* MoNb3W4 (Cm), (001) plane strained biaxially by -0.75%: rev-vdW-DF2 electronic DOS in a window of about ±0.2 eV centered on the Fermi energy 0.478 states/eV per atom
* Cu3TaSe4 (copper tantalum selenide) (P-43m): DFT-r2SCAN volume per atom 21.8 Å^3/atom
* Ca2Mg3Au (R-3m): DFT-PBEsol Hill shear modulus 20.46 GPa, VRH-averaged elastic modulus E 52.70 GPa, second-order elastic constant C11 67.28 GPa, second-order elastic constant C12 27.19 GPa, second-order elastic constant C13 26.52 GPa, second-order elastic constant C33 78.23 GPa
* MgPb3PtTe5 (R3m): DFT-PBEsol ΔEf -0.36 eV atom⁻¹
* AgCo2Ni3 (P4/mmm), (001) plane strained biaxially by +1.5%: EAM (force field) volume per atom 12.3 Å^3/atom
* LaAuTe (P4/nmm): PET-OMat-S (machine-learned potential) second-order elastic constant C44 1.79 GPa, Poisson's ratio from the Hill-averaged bulk and shear moduli 0.436
* Ga3In3N8Y2 (P3m1): DFT (LDA) me* 0.13 mₑ
* Ti4Si3GeTe4 (I-42m): DFT (LDA) volume per atom 17.9 Å^3/atom
* RbAgS (P63/mmc): r²SCAN0 computed Eg (direct) 2.260 eV
* Al3N2P (P3m1): vdW-DF3-opt2 electronic DOS in a window of about ±0.4 eV centered on the Fermi energy 0.057 states/eV per atom
* Ni3P4Sr2 (P-4m2): PET-OMat-S (machine-learned potential) (remark: without LO-TO splitting) highest optical phonon frequency at Γ 307 cm^-1
* HfPdRhZn (I-4m2), in the HfRhNiZn lattice: DFT-PBEsol electronic DOS in a window of about ±0.2 eV centered on the Fermi energy 0.291 states/eV per atom, Fermi velocity averaged over the Fermi surface 6.777 10⁵ m/s, isotropically averaged Drude plasma energy 5.141 eV, intraband plasma frequency ωp (E ∥ ab) 2.938 eV, bare c-axis plasma frequency ωp,c 7.876 eV, directionally averaged resistivity–mean free path product 13.43 10⁻¹⁶ Ω m²
* B2BaO5Sr (P1): SG4 (remark: doubtful) directionally averaged hole effective mass (harmonic mean) 3.949 mₑ
* AuCoNa2O4 (Cm), (100) plane strained biaxially by -0.75%: PBEsol+DMFT largest lasting magnetic moment of any d shell in the paramagnetic regime 2.009 μB, largest instantaneous d-electron local moment 2.180 μB
* CNbTa (Fmmm): WC electronic DOS in a window of about ±0.2 eV centered on the Fermi energy 0.463 states/eV per atom
* Al3Ga5Sb8 (R3m): DFT-PBEsol softest optical mode frequency at q = 0 (negative if unstable) 23.68 cm^-1, average lattice thermal conductivity at 300 K 24.41 W/m-K, lattice thermal conductivity perpendicular to the c axis at 300 K 26.51 W/m-K, c-axis κ_lat at 300 K 20.20 W/m-K, mean κ_lat of the monoisotopic crystal at T = 300 K 24.88 W/m-K
* AlCdCuS3 (Cm): DFT-PBEsol Debye temperature derived from elastic moduli 314.1 K
* AlGaPSb (P3m1): PET-OMat-S (machine-learned potential) volume per atom 25.1 Å^3/atom
* KBeP (P-6m2): DFT-r2SCAN me* 0.52 mₑ
* B4CaZr (P6/mmm): optB88-vdW volume per atom 11.2 Å^3/atom
* F2LaLu3N2Se2 (Cm): DFT-PBEsol (remark: doubtful) me* 0.84 mₑ
* CdHg3Se8Zn4 (P3m1), in the CdHg3Zn4S8 lattice: GW (G0W0@r²SCAN) computed band gap Eg 0.80 eV
* Nb4Pt (Fmmm): BEEF-vdW computed band gap Eg 0.00 eV
* HfSe10Zr4 (P-3m1): DFT-HSE06 computed Eg (direct) 1.797 eV
* IrMo (P4/mmm): PET-OMat-S (machine-learned potential) ΔEf -0.31 eV atom⁻¹
* AgH4NS4W (I-4): r²SCAN+D3(BJ) volume per atom 16.6 Å^3/atom
* CdIn2O6Zn2 (R3m), (11-20) plane strained biaxially by -1.5%: DFT-HSE06 (remark: without LO-TO splitting) highest optical phonon frequency at Γ 686 cm^-1
* Ge8Si3Sn (Pmm2): DFT (LDA) ΔEf 0.04 eV atom⁻¹
* BCoLaN (P4/nmm): MACE-MPA-0 (machine-learned potential) ΔEf -1.00 eV atom⁻¹
* GeIrMoSi (P4mm): r²SCAN+SOC electronic DOS in a window of about ±0.2 eV centered on the Fermi energy 0.537 states/eV per atom, Fermi velocity averaged over the Fermi surface 4.892 10⁵ m/s
* BePb3STe3 (R3m): DFT (LDA) ΔEf -0.24 eV atom⁻¹
* Ag2AlBS4 (I-4), (001) plane strained biaxially by -0.75%: optB88-vdW volume per atom 19.2 Å^3/atom